Calculated properties

We ran r2SCAN on r2SCAN+rVV10 geometries on a freestanding HfO2 membrane with (110) faces and 4 cation layers, derived from the tetragonal P42/nmc polymorph (indexing cell: 3.6 × 3.6 × 5.2 Å, surface substitution: O → 2 F, count on each face: 2 per 26 Å² cell) (remark: not checked against measurements) and found that its relative energy of the parent bulk polymorph, referenced to bulk monoclinic P21/c is 147.5 meV per cation.
We ran PBEsol on r2SCAN+rVV10 geometries on a free-standing (111) film of 5 cation layers cut from polar orthorhombic (Pca21) Hf0.5Zr0.5O2 (polar axis c, Hf and Zr in alternate planes, with 2 H2O taken up on each face per 45 Å² cell) (remark: not checked against measurements) and found that its relative energy of the parent bulk polymorph, referenced to bulk monoclinic P21/c is 55.2 meV per cation.